First-principles data

crystal, case, theory, product-state bond length of the newly formed Cl–Hf bond [angstrom], product-state bond length of the newly formed Si–O bond [angstrom]
bare monoclinic HfO2(-111), "reaction SiCl3* → SiCl2* + Cl* (further dissociation; following Si2Cl6 → SiCl3* + SiCl3*; the grafted Si is bonded to one O of the surface; SiCl3 = trichlorosilyl), surface cell area 1.31 nm²", r2SCAN+rVV10, 2.78, 1.62